Computed values

* La6In2Al (P-62m): r2SCAN calculated band gap 0.0 eV
* Ti6VIr5 (Cmmm): r2SCAN calculated band gap 0.0 eV
* Mn4Ni15Ga (P4/mmm): r2SCAN calculated band gap 0.0 eV
* CaTa4N6 (Cmcm): HSE06 calculated band gap 0.0 eV
* C4H14Cl4CuN2 (P21/c): HSE06 calculated band gap 2.9 eV
* Mg3In2Bi (P4/mmm): r2SCAN calculated band gap 0.0 eV
* SrCaCdBiAs (Cmc21): HSE06 calculated band gap 0.8 eV
* Ca2YMoO6 (C2/m): HSE06 calculated band gap 1.7 eV
* BaMnRhO6 (P312): HSE06 calculated band gap 1.0 eV
* RbAuP (Cmce): HSE06 calculated band gap 1.3 eV
* Y3Mg3CuGaAl (P-6): r2SCAN calculated band gap 0.0 eV
* NiAu5 (Cmmm): r2SCAN calculated band gap 0.0 eV